DFT results

Sr3HfTi2O9 (P4/mmm, tetragonal), +1.2% strain applied along the [001] axis; DFT-PBEsol; hole effective mass (harmonic mean over directions): 1.698 mₑ; strain-induced change in total energy: 1.639 meV/atom; tension-positive uniaxial stress: 3.655 GPa
MoSSe (P-6m2, hexagonal), -1.5% uniaxial deformation along [11-20], cell otherwise fixed; GFN1-xTB (tight binding) (remark: doubtful); hole effective mass (harmonic mean over directions): 1.479 mₑ